When non-crystalline SiCaON (32.3 at.% Si, 8.1 at.% Ca, 33.4 at.% O and 26.2 at.% N) is calculated with r2SCAN+rVV10 (remark: a learned potential made the glass; this method failed its lab check; its conductivities tend to be low), the thermal conductivity (Allen-Feldman, 600 K) is 1.22 W/(m K). We ran r2SCAN+rVV10 on non-crystalline Te-Sb-As (38 at.% Sb and 20 at.% As, balance Te) (remark: a learned potential made the glass; this method failed its lab check; its conductivities tend to be low) and found that its thermal conductivity (Allen-Feldman, 100 K) is 0.144 W/(m K), its thermal conductivity (Allen-Feldman, 150 K) is 0.149 W/(m K), its thermal conductivity (Allen-Feldman, 200 K) is 0.151 W/(m K), its thermal conductivity (Allen-Feldman, 250 K) is 0.152 W/(m K), its thermal conductivity (Allen-Feldman, 400 K) is 0.153 W/(m K) and its thermal conductivity (Allen-Feldman, 500 K) is 0.154 W/(m K). We ran r2SCAN+rVV10 on non-crystalline silicon aluminum calcium oxide (Al/(Si+Al+Ca) = 0.27, Ca/(Si+Al+Ca) = 0.22) (remark: a learned potential made the glass; this method failed its lab check; its conductivities tend to be low) and found that its thermal conductivity (Allen-Feldman, 600 K) is 1.13 W/(m K). When amorphous HfO2 is calculated with r2SCAN+rVV10 (remark: a learned potential made the glass; this method failed its lab check; its conductivities tend to be low), the thermal conductivity (Allen-Feldman, 100 K) is 0.422 W/(m K), the thermal conductivity (Allen-Feldman, 150 K) is 0.583 W/(m K), the thermal conductivity (Allen-Feldman, 200 K) is 0.706 W/(m K), the thermal conductivity (Allen-Feldman, 250 K) is 0.797 W/(m K), the thermal conductivity (Allen-Feldman, 400 K) is 0.944 W/(m K) and the thermal conductivity (Allen-Feldman, 500 K) is 0.990 W/(m K). We ran r2SCAN+rVV10 on amorphous Ga46Sn44Zn10 oxide (remark: a learned potential made the glass; this method failed its lab check; its conductivities tend to be low) and found that its thermal conductivity (Allen-Feldman, 600 K) is 1.00 W/(m K). We ran r2SCAN+rVV10 on non-crystalline ZrHfSiON (19.8 at.% Zr, 11.9 at.% Hf, 5.6 at.% Si, 38.9 at.% O and 23.8 at.% N) (remark: a learned potential made the glass; this method failed its lab check; its conductivities tend to be low) and found that its thermal conductivity (Allen-Feldman, 100 K) is 0.409 W/(m K), its thermal conductivity (Allen-Feldman, 150 K) is 0.574 W/(m K), its thermal conductivity (Allen-Feldman, 200 K) is 0.699 W/(m K), its thermal conductivity (Allen-Feldman, 250 K) is 0.789 W/(m K), its thermal conductivity (Allen-Feldman, 400 K) is 0.937 W/(m K) and its thermal conductivity (Allen-Feldman, 500 K) is 0.984 W/(m K). When non-crystalline S-Si-Se (21 at.% Si and 21 at.% Se, balance S) is calculated with r2SCAN+rVV10 (remark: a learned potential made the glass; this method failed its lab check; its conductivities tend to be low), the thermal conductivity (Allen-Feldman, 100 K) is 0.132 W/(m K), the thermal conductivity (Allen-Feldman, 150 K) is 0.146 W/(m K), the thermal conductivity (Allen-Feldman, 200 K) is 0.154 W/(m K), the thermal conductivity (Allen-Feldman, 250 K) is 0.160 W/(m K), the thermal conductivity (Allen-Feldman, 400 K) is 0.168 W/(m K) and the thermal conductivity (Allen-Feldman, 500 K) is 0.170 W/(m K). We ran r2SCAN+rVV10 on non-crystalline silicon calcium oxide (Ca/(Si+Ca) = 0.43) (remark: a learned potential made the glass; this method failed its lab check; its conductivities tend to be low) and found that its thermal conductivity (Allen-Feldman, 600 K) is 0.944 W/(m K). We ran r2SCAN+rVV10 on amorphous Si29B27Al25Ge19 oxide (remark: a learned potential made the glass; this method failed its lab check; its conductivities tend to be low) and found that its thermal conductivity (Allen-Feldman, 100 K) is 0.394 W/(m K), its thermal conductivity (Allen-Feldman, 150 K) is 0.528 W/(m K), its thermal conductivity (Allen-Feldman, 200 K) is 0.619 W/(m K), its thermal conductivity (Allen-Feldman, 250 K) is 0.685 W/(m K), its thermal conductivity (Allen-Feldman, 400 K) is 0.800 W/(m K) and its thermal conductivity (Allen-Feldman, 500 K) is 0.841 W/(m K). We ran r2SCAN+rVV10 on non-crystalline tantalum aluminum hafnium silicon oxide (Al/(Ta+Al+Hf+Si) = 0.36, Hf/(Ta+Al+Hf+Si) = 0.13, Si/(Ta+Al+Hf+Si) = 0.07) (remark: a learned potential made the glass; this method failed its lab check; its conductivities tend to be low) and found that its thermal conductivity (Allen-Feldman, 600 K) is 0.861 W/(m K). We ran r2SCAN+rVV10 on non-crystalline aluminum yttrium silicon oxide (Y/(Al+Y+Si) = 0.31, Si/(Al+Y+Si) = 0.15) (remark: a learned potential made the glass; this method failed its lab check; its conductivities tend to be low) and found that its thermal conductivity (Allen-Feldman, 600 K) is 1.17 W/(m K). We ran r2SCAN+rVV10 on amorphous Si59Zn23Y11Na7 oxide (remark: a learned potential made the glass; this method failed its lab check; its conductivities tend to be low) and found that its thermal conductivity (Allen-Feldman, 600 K) is 0.793 W/(m K). When amorphous Si67H20N7C6 at 2.205 g/cm³ is calculated with r2SCAN+rVV10 (remark: a learned potential made the glass; the alloy has partly unmixed; this method failed its lab check; its conductivities tend to be low), the thermal conductivity (Allen-Feldman, 100 K) is 0.366 W/(m K), the thermal conductivity (Allen-Feldman, 150 K) is 0.482 W/(m K), the thermal conductivity (Allen-Feldman, 200 K) is 0.549 W/(m K), the thermal conductivity (Allen-Feldman, 250 K) is 0.590 W/(m K), the thermal conductivity (Allen-Feldman, 400 K) is 0.644 W/(m K) and the thermal conductivity (Allen-Feldman, 500 K) is 0.659 W/(m K). When amorphous Zn69W17Ga14 oxide is calculated with r2SCAN+rVV10 (remark: a learned potential made the glass; this method failed its lab check; its conductivities tend to be low), the thermal conductivity (Allen-Feldman, 600 K) is 0.716 W/(m K). When non-crystalline tin germanium indium gallium oxide (Ge/(Sn+Ge+In+Ga) = 0.28, In/(Sn+Ge+In+Ga) = 0.22, Ga/(Sn+Ge+In+Ga) = 0.19) is calculated with r2SCAN+rVV10 (remark: a learned potential made the glass; this method failed its lab check; its conductivities tend to be low), the thermal conductivity (Allen-Feldman, 100 K) is 0.408 W/(m K), the thermal conductivity (Allen-Feldman, 150 K) is 0.537 W/(m K), the thermal conductivity (Allen-Feldman, 200 K) is 0.624 W/(m K), the thermal conductivity (Allen-Feldman, 250 K) is 0.685 W/(m K), the thermal conductivity (Allen-Feldman, 400 K) is 0.781 W/(m K) and the thermal conductivity (Allen-Feldman, 500 K) is 0.812 W/(m K). When non-crystalline Se-As-Te (37 at.% As and 17 at.% Te, balance Se) is calculated with r2SCAN+rVV10 (remark: a learned potential made the glass; this method failed its lab check; its conductivities tend to be low), the thermal conductivity (Allen-Feldman, 600 K) is 0.144 W/(m K). We ran r2SCAN+rVV10 on non-crystalline lanthanum tantalum oxide (Ta/(La+Ta) = 0.3) (remark: a learned potential made the glass; this method failed its lab check; its conductivities tend to be low) and found that its thermal conductivity (Allen-Feldman, 600 K) is 0.803 W/(m K). When non-crystalline silicon aluminum lanthanum oxide (Al/(Si+Al+La) = 0.33, La/(Si+Al+La) = 0.3) is calculated with r2SCAN+rVV10 (remark: a learned potential made the glass; this method failed its lab check; its conductivities tend to be low), the thermal conductivity (Allen-Feldman, 600 K) is 0.851 W/(m K). We ran r2SCAN+rVV10 on non-crystalline Si0.833N0.167:H (40 at.% H, mass density 1.798 g cm⁻³) (remark: a learned potential made the glass; the alloy has partly unmixed; this method failed its lab check; its conductivities tend to be low) and found that its thermal conductivity (Allen-Feldman, 100 K) is 0.258 W/(m K), its thermal conductivity (Allen-Feldman, 150 K) is 0.326 W/(m K), its thermal conductivity (Allen-Feldman, 200 K) is 0.368 W/(m K), its thermal conductivity (Allen-Feldman, 250 K) is 0.395 W/(m K), its thermal conductivity (Allen-Feldman, 400 K) is 0.437 W/(m K) and its thermal conductivity (Allen-Feldman, 500 K) is 0.449 W/(m K). We ran r2SCAN+rVV10 on amorphous Hf68Lu32 oxynitride with 50% N (remark: a learned potential made the glass; this method failed its lab check; its conductivities tend to be low) and found that its thermal conductivity (Allen-Feldman, 600 K) is 0.859 W/(m K). We ran r2SCAN+rVV10 on non-crystalline ZrSrAlLaON (19.5 at.% Zr, 14.3 at.% Sr, 7.4 at.% Al, 2.2 at.% La, 35.2 at.% O and 21.6 at.% N) (remark: a learned potential made the glass; this method failed its lab check; its conductivities tend to be low) and found that its thermal conductivity (Allen-Feldman, 600 K) is 0.830 W/(m K). When non-crystalline LaLuON (20.8 at.% La, 20.8 at.% Lu, 50.9 at.% O and 7.6 at.% N) is calculated with r2SCAN+rVV10 (remark: a learned potential made the glass; this method failed its lab check; its conductivities tend to be low), the thermal conductivity (Allen-Feldman, 100 K) is 0.424 W/(m K), the thermal conductivity (Allen-Feldman, 150 K) is 0.544 W/(m K), the thermal conductivity (Allen-Feldman, 200 K) is 0.623 W/(m K), the thermal conductivity (Allen-Feldman, 250 K) is 0.674 W/(m K), the thermal conductivity (Allen-Feldman, 400 K) is 0.748 W/(m K) and the thermal conductivity (Allen-Feldman, 500 K) is 0.769 W/(m K). We ran r2SCAN+rVV10 on non-crystalline zinc tin tungsten silicon oxide (Sn/(Zn+Sn+W+Si) = 0.27, W/(Zn+Sn+W+Si) = 0.18, Si/(Zn+Sn+W+Si) = 0.13) (remark: a learned potential made the glass; this method failed its lab check; its conductivities tend to be low) and found that its thermal conductivity (Allen-Feldman, 600 K) is 0.691 W/(m K). We ran r2SCAN+rVV10 on non-crystalline HfYZrON (26.4 at.% Hf, 7.5 at.% Y, 5.5 at.% Zr, 32.2 at.% O and 28.5 at.% N) (remark: a learned potential made the glass; this method failed its lab check; its conductivities tend to be low) and found that its thermal conductivity (Allen-Feldman, 100 K) is 0.417 W/(m K), its thermal conductivity (Allen-Feldman, 150 K) is 0.563 W/(m K), its thermal conductivity (Allen-Feldman, 200 K) is 0.673 W/(m K), its thermal conductivity (Allen-Feldman, 250 K) is 0.753 W/(m K), its thermal conductivity (Allen-Feldman, 400 K) is 0.880 W/(m K) and its thermal conductivity (Allen-Feldman, 500 K) is 0.919 W/(m K). We ran r2SCAN+rVV10 on non-crystalline Se-Sb-Te (30 at.% Sb and 24 at.% Te, balance Se) (remark: a learned potential made the glass; this method failed its lab check; its conductivities tend to be low) and found that its thermal conductivity (Allen-Feldman, 600 K) is 0.164 W/(m K). When non-crystalline Si0.839C0.161:H (13 at.% H, mass density 2.281 g cm⁻³) is calculated with r2SCAN+rVV10 (remark: a learned potential made the glass; this method failed its lab check; its conductivities tend to be low), the thermal conductivity (Allen-Feldman, 100 K) is 0.372 W/(m K), the thermal conductivity (Allen-Feldman, 150 K) is 0.506 W/(m K), the thermal conductivity (Allen-Feldman, 200 K) is 0.587 W/(m K), the thermal conductivity (Allen-Feldman, 250 K) is 0.637 W/(m K), the thermal conductivity (Allen-Feldman, 400 K) is 0.705 W/(m K) and the thermal conductivity (Allen-Feldman, 500 K) is 0.723 W/(m K). We ran r2SCAN+rVV10 on non-crystalline Ti-Si-Hf-O (cation ratio Ti:Si:Hf = 67:21:12) (remark: a learned potential made the glass; this method failed its lab check; its conductivities tend to be low) and found that its thermal conductivity (Allen-Feldman, 600 K) is 1.18 W/(m K). We ran r2SCAN+rVV10 on amorphous Sn53Ga25In22 oxide (remark: a learned potential made the glass; this method failed its lab check; its conductivities tend to be low) and found that its thermal conductivity (Allen-Feldman, 100 K) is 0.451 W/(m K), its thermal conductivity (Allen-Feldman, 150 K) is 0.602 W/(m K), its thermal conductivity (Allen-Feldman, 200 K) is 0.705 W/(m K), its thermal conductivity (Allen-Feldman, 250 K) is 0.777 W/(m K), its thermal conductivity (Allen-Feldman, 400 K) is 0.890 W/(m K) and its thermal conductivity (Allen-Feldman, 500 K) is 0.924 W/(m K). When non-crystalline silicon phosphorus potassium oxide (P/(Si+P+K) = 0.3, K/(Si+P+K) = 0.2) is calculated with r2SCAN+rVV10 (remark: a learned potential made the glass; this method failed its lab check; its conductivities tend to be low), the thermal conductivity (Allen-Feldman, 100 K) is 0.332 W/(m K), the thermal conductivity (Allen-Feldman, 150 K) is 0.438 W/(m K), the thermal conductivity (Allen-Feldman, 200 K) is 0.513 W/(m K), the thermal conductivity (Allen-Feldman, 250 K) is 0.569 W/(m K), the thermal conductivity (Allen-Feldman, 400 K) is 0.672 W/(m K) and the thermal conductivity (Allen-Feldman, 500 K) is 0.711 W/(m K). We ran r2SCAN+rVV10 on amorphous Si50Li25Sr25 oxide (remark: a learned potential made the glass; this method failed its lab check; its conductivities tend to be low) and found that its thermal conductivity (Allen-Feldman, 100 K) is 0.373 W/(m K), its thermal conductivity (Allen-Feldman, 150 K) is 0.498 W/(m K), its thermal conductivity (Allen-Feldman, 200 K) is 0.586 W/(m K), its thermal conductivity (Allen-Feldman, 250 K) is 0.649 W/(m K), its thermal conductivity (Allen-Feldman, 400 K) is 0.758 W/(m K) and its thermal conductivity (Allen-Feldman, 500 K) is 0.797 W/(m K). We ran r2SCAN+rVV10 on amorphous Sb38Ge29Se33 (remark: a learned potential made the glass; this method failed its lab check; its conductivities tend to be low) and found that its thermal conductivity (Allen-Feldman, 100 K) is 0.153 W/(m K), its thermal conductivity (Allen-Feldman, 150 K) is 0.160 W/(m K), its thermal conductivity (Allen-Feldman, 200 K) is 0.164 W/(m K), its thermal conductivity (Allen-Feldman, 250 K) is 0.165 W/(m K), its thermal conductivity (Allen-Feldman, 400 K) is 0.167 W/(m K) and its thermal conductivity (Allen-Feldman, 500 K) is 0.167 W/(m K). When amorphous Si87Ca13 oxide is calculated with r2SCAN+rVV10 (remark: a learned potential made the glass; this method failed its lab check; its conductivities tend to be low), the thermal conductivity (Allen-Feldman, 100 K) is 0.460 W/(m K), the thermal conductivity (Allen-Feldman, 150 K) is 0.630 W/(m K), the thermal conductivity (Allen-Feldman, 200 K) is 0.747 W/(m K), the thermal conductivity (Allen-Feldman, 250 K) is 0.831 W/(m K), the thermal conductivity (Allen-Feldman, 400 K) is 0.981 W/(m K) and the thermal conductivity (Allen-Feldman, 500 K) is 1.04 W/(m K).